First-principles data

Within HSE06, H_i in the interfacial region of Al2O3 on Ge(001) (0.2 Å into the Ge from interface 1, the upper (001) face of Ge against Al2O3, bonded to 1 O at charge +1, bonded to 1 Ge at charge -1) (remark: one site in one model; one charge is only metastable; not converged with the cell's size; its depth differs with its charge; this method missed its lab check) is found to have an Et − Ev (+1/0), Ge of 1.64 eV, a (+1/0) charge transition level below the CBM of Ge of -0.97 eV, a (+1/0) charge transition level above the VBM of amorphous Al2O3 of 3.91 eV and a CTL (+1/0) depth below the a-Al2O3 CBM of 1.52 eV.
Within r2SCAN, a germanium monovacancy near the interface of GeO2 with the (001) face of germanium (3.5 Å into the Ge from interface 1, at a site bonded to 4 Ge) (remark: one site in one model; one charge is only metastable; not converged with the cell's size; the same calculation in HSE06 missed its lab check) is found to have an Et − Ev (-2/-3), Ge of 0.57 eV.